DFT results

According to GGA-PBEsol, orthorhombic GeS (at p = 2 GPa) (remark: doubtful) has an enthalpy difference with respect to the B1 phase of -17.38 meV/atom.
According to GGA-PBE, WC-type TaC [P-6m2] (at p = 3 GPa) (remark: doubtful: it includes the strain energy of another functional's geometry) has an enthalpy difference with respect to the B1 phase of 423.7 meV/atom.
According to LAK, LiF [Pm-3m] (at 6 GPa) has an enthalpy difference with respect to the B1 phase of 313.5 meV/atom.
According to MACE-MPA-0 (machine-learned potential), LaAs [F-43m] (at 1 GPa) has an enthalpy difference with respect to the B1 phase of 562.0 meV/atom.
According to GGA-PBE, VN [P63/mmc] (at p = 9 GPa) (remark: doubtful: it includes the strain energy of another functional's geometry) has an enthalpy difference with respect to the B1 phase of -85.41 meV/atom.